{"formula": "L21 TiCo2Ga", "xc": "DFT (r2SCAN)", "calculated band gap [eV]": 0.00}
{"formula": "Mg2ZrAu", "sg": "I4/mmm, no. 139", "xc": "WC", "calculated band gap [eV]": 0.00}
{"formula": "C6Br6", "sg": "P21/c, no. 14", "xc": "DFT (LDA)", "calculated band gap [eV]": 2.40}
{"formula": "TiNb4", "sg": "C2/m, no. 12", "case": "-1.6% uniaxial strain along [100]", "xc": "DFT (LDA)", "calculated band gap [eV]": 0.00}
{"formula": "MnPb2", "sg": "I4/mcm, no. 140", "xc": "hybrid DFT (HSE06)", "remark": "not the ground state", "calculated band gap [eV]": 0.00}
{"formula": "RbDyO2", "sg": "R-3m, no. 166", "xc": "OFR2", "calculated band gap [eV]": 0.00}
{"formula": "TaPCl", "sg": "Cm, no. 8", "case": "-2% biaxial strain in the (001) plane", "xc": "DFT (r2SCAN)", "calculated band gap [eV]": 0.00}
{"formula": "TaNbO5", "sg": "Pm, no. 6", "xc": "HSE06@PBE", "calculated band gap [eV]": 3.64}
{"formula": "SiH2ClI", "sg": "Pna21, no. 33", "xc": "r2SCAN+D3(BJ)", "calculated band gap [eV]": 4.52}
{"formula": "MgPbSSe", "sg": "P-6m2, no. 187", "case": "-0.8% biaxial strain in the (0001) plane", "xc": "HSE06@PBE", "calculated band gap [eV]": 1.06}
{"formula": "ordered CsLaTe0.5Se1.5", "sg": "P3m1, no. 156", "case": "+1% biaxial strain in the (11-20) plane", "xc": "PBE0", "calculated band gap [eV]": 3.00}
{"formula": "MgIn2Se4", "sg": "P-42m, no. 111", "xc": "hybrid DFT (HSE06)", "calculated band gap [eV]": 2.06}